Formula, System, Functional, Remark, Thermochemical threshold Eth(0 K) [eV]
gas-phase dissociative electron attachment e⁻ + TeH(hmds) → Te(hmds)⁻ + H, hmds: bis(trimethylsilyl)amido, B2GP-PLYP-D3(BJ)//ωB97X-D3(BJ), not checked against measurements, 0.49
gas-phase dissociative ionization e⁻ + P(NH2)(NHtBu)2 → P(NH2)(NHtBu)⁺ + NHtBu + 2 e⁻, -, PBE0-D3(BJ)//ωB97X-D3(BJ), not checked against measurements, 8.69
gas-phase dissociative electron attachment e⁻ + SbH2(NHtBu) → SbH(NHtBu) + H⁻, -, r²SCAN-D4//ωB97X-D3(BJ), not checked against measurements, 1.87
dipolar dissociation (DD) channel e⁻ + Mn(CF3)(CO)4 → [CF3]⁻ + [Mn(CO)4]⁺ + e⁻ (gas phase), -, PBE0-D3(BJ)//ωB97X-D3(BJ), not checked against measurements; a ground state's spin is unsure, 8.02
gas-phase dissociative electron attachment e⁻ + LaH(tBu)2 → La(tBu)2⁻ (rearranged) + H, -, ωB97M-V//ωB97X-D3(BJ), not checked against measurements, 2.41
the gas-phase dissociative electron attachment e⁻ + Nb(iPr)F4 → Nb(iPr)F3⁻ (rearranged) + F, -, r²SCAN-D4//ωB97X-D3(BJ), not checked against measurements; a ground state's spin is unsure, 4.76
the gas-phase dissociative ionization e⁻ + CoCp(NCMe) → Co(NCMe) + Cp⁺ + 2 e⁻, NCMe: acetonitrile, ωB97M-V//ωB97X-D3(BJ), not checked against measurements; a ground state's spin is unsure; spin-contaminated, 12.08
gas-phase dissociative ionization e⁻ + YH(NEtMe)2 → YH(NEtMe) + NEtMe⁺ (rearranged) + 2 e⁻, -, r²SCAN-D4//ωB97X-D3(BJ), not checked against measurements, 8.80
the gas-phase ion-pair formation e⁻ + SeMe(NHtBu) → Se(NHtBu)⁺ + CH3⁻ + e⁻, -, ωB97M-V//ωB97X-D3(BJ), not checked against measurements, 9.98
reaction HfCl3(O2CH)(g) + e⁻ → HfCl2(O2CH)⁻(g) + Cl(g), -, CCSD(T)//ωB97X-D3(BJ), not checked against measurements, 3.84
gas-phase dissociative electron attachment e⁻ + MoCl2(NCMe)2 → MoCl(NCMe)2⁻ + Cl, NCMe: acetonitrile, r²SCAN-D4//ωB97X-D3(BJ), not checked against measurements, 1.42
the gas-phase dissociative ionization e⁻ + Si(NH2)(NMe2)2 → Si(NMe2)2⁺ + NH2 + 2 e⁻, -, CCSD(T)//ωB97X-D3(BJ), not checked against measurements, 9.98
gas-phase dissociative electron attachment e⁻ + IrCp(CO)(NCMe) → IrCp(CO)⁻ + MeCN, NCMe: acetonitrile, ωB97M-V//ωB97X-D3(BJ), not checked against measurements, 0.20
gas-phase dissociative ionization e⁻ + Hf(NiPr2)(OMe)3 → Hf(NiPr2)(OMe)2 + OCH3⁺ (rearranged) + 2 e⁻, -, PBE0-D3(BJ)//ωB97X-D3(BJ), not checked against measurements, 12.29
the gas-phase dissociative electron attachment e⁻ + ScCl3(thf) → ScCl2(thf) + Cl⁻, thf: tetrahydrofuran, PBE0-D3(BJ)//ωB97X-D3(BJ), not checked against measurements, 1.68
gas-phase dissociative ionization e⁻ + InCl2(iPr-amd) → InCl2 + iPr-amd⁺ (rearranged) + 2 e⁻, "iPr-amd: N,N'-diisopropylacetamidinato", r²SCAN-D4//ωB97X-D3(BJ), not checked against measurements, 9.11
electron-impact cracking of Cr(CO)5(PH3) gas to Cr(CO)4(PH3)⁺ + CO + 2e⁻, -, ωB97M-V//ωB97X-D3(BJ), not checked against measurements; far from the other functionals; the double hybrid and the other functionals disagree; a ground state's spin is unsure, 8.39
gas-phase ion-pair formation e⁻ + Ta(NtBu)(NMe2)2 → Ta(NtBu)(NMe2)⁻ + NMe2⁺ (rearranged) + e⁻, -, r²SCAN-D4//ωB97X-D3(BJ), not checked against measurements, 9.36
gas-phase ion-pair formation e⁻ + SiCpMe3 → SiMe3⁺ + Cp⁻ + e⁻, -, CCSD(T)//ωB97X-D3(BJ), not checked against measurements, 7.74
gas-phase dissociative ionization e⁻ + ZrCl3(NMe2) → ZrCl3 + NMe2⁺ (rearranged) + 2 e⁻, -, CCSD(T)//ωB97X-D3(BJ), not checked against measurements, 9.72
gas-phase dissociative ionization e⁻ + Co(CO)2(NO)(thf) → Co(CO)2(NO)⁺ + THF + 2 e⁻, thf: tetrahydrofuran, ωB97M-V//ωB97X-D3(BJ), not checked against measurements; spin-contaminated, 8.02
e⁻ + BCl2(hexafluoroacetylacetonate) → BCl2 + rearranged hexafluoroacetylacetonate⁺ + 2 e⁻ in the gas phase, hfac: hexafluoroacetylacetonato, r²SCAN-D4//ωB97X-D3(BJ), not checked against measurements, 15.33
gas-phase dissociative electron attachment e⁻ + ZrH(vinyl)3 → Zr(vinyl)3⁻ (rearranged) + H, -, PBE0-D3(BJ)//ωB97X-D3(BJ), not checked against measurements; a ground state's spin is unsure, 2.50
gas-phase dissociative ionization e⁻ + BH(tBu)2 → BH(tBu) + tBu⁺ + 2 e⁻, -, r²SCAN-D4//ωB97X-D3(BJ), not checked against measurements, 10.33